With r²SCAN, we obtain for Cs₃Ge₂BO₇ [C2/c] an energy spacing of the two uppermost valence bands of 0.00 eV.
Calculations on K₂Cd₂TeO₆ [C2/m] with r²SCAN yield an energy spacing of the two uppermost valence bands of 0.11 eV.
Calculations on SrBiAuTe₃ [P2₁/m] with r2SCAN+rVV10 yield an energy spacing of the two uppermost valence bands of 0.47 eV.
Calculations on SrLaON [P4/mmm] with r²SCAN yield an energy spacing of the two uppermost valence bands of 0.00 eV.
With r2SCAN+rVV10, we obtain for C₂H₂N₄O₁₂ [P2₁/c] an energy spacing of the two uppermost valence bands of 0.05 eV.
With r2SCAN+rVV10, we obtain for Hg₃HfO₂F₆ [R3̄m] an energy spacing of the two uppermost valence bands of 0.78 eV.
With r²SCAN, we obtain for K₃NO₄ [Pnma] an energy spacing of the two uppermost valence bands of 0.00 eV.
With r²SCAN, we obtain for InGa₂AlS₆ [C2/c] an energy spacing of the two uppermost valence bands of 0.00 eV.
Calculations on LaAuOTe [Cmme] with r²SCAN yield an energy spacing of the two uppermost valence bands of 0.43 eV.
With r2SCAN+rVV10, we obtain for PbS [P6₃/mmc] an energy spacing of the two uppermost valence bands of 2.02 eV.
With r2SCAN+rVV10, we obtain for BeNH [P4/nmm] an energy spacing of the two uppermost valence bands of 0.00 eV.
With r²SCAN, we obtain for BaTaH7 [P21] an energy spacing of the two uppermost valence bands of 1.73 eV.
With r2SCAN+rVV10, we obtain for RbPBr₃ [P1̄] an energy spacing of the two uppermost valence bands of 0.26 eV.
With r2SCAN+rVV10, we obtain for C28H20N2 [P-1] an energy spacing of the two uppermost valence bands of 1.12 eV.
With r2SCAN+rVV10, we obtain for Cs₃Zr₇BCl₂₀ [R3̄c] an energy spacing of the two uppermost valence bands of 0.00 eV.
With r²SCAN, we obtain for Ba₂Ag₅BiS₆ [C2/m] an energy spacing of the two uppermost valence bands of 0.17 eV.
With r2SCAN+rVV10, we obtain for Cs4AgI3 [Cmmm] an energy spacing of the two uppermost valence bands of 1.86 eV.
With r²SCAN, we obtain for PmGaTeO₆ [P3̄1c] an energy spacing of the two uppermost valence bands of 0.00 eV.
Calculations on C₂₂H₃₄Al₂N₂ [P1̄] with r2SCAN+rVV10 yield an energy spacing of the two uppermost valence bands of 0.00 eV.
With r2SCAN+rVV10, we obtain for RbLaPo₂ [R3̄m] an energy spacing of the two uppermost valence bands of 0.00 eV.
With r2SCAN+rVV10, we obtain for KAlPo₂ [I4/mcm] an energy spacing of the two uppermost valence bands of 0.06 eV.
Calculations on Rb₂PdI₂Cl₂ [Pmm2] with r2SCAN+rVV10 yield an energy spacing of the two uppermost valence bands of 0.03 eV.
With r²SCAN, we obtain for SrCeV₂O₈ [I4̄m2] an energy spacing of the two uppermost valence bands of 0.04 eV.
Calculations on CsEr₃Se₅ [Pnma] with r2SCAN+rVV10 yield an energy spacing of the two uppermost valence bands of 0.00 eV.